First-principles data

When oxygen interstitial near the heterointerface of an amorphous HfO2 film on amorphous In2O3 (charge-dependent bonding (+2: 1 Hf + 2 O, -2: 3 Hf), 0.3 Å within a-HfO2 from interface 2) is calculated with HISS (remark: one site in one model; shallow levels aren't counted; includes a wider rearrangement of the stack; its depth differs with its charge), the stable defect charge at EF − EV = 0, with EV that of a-In2O3 is 2 e and the charge state of lowest formation energy at the conduction band minimum of amorphous In2O3 is -2 e.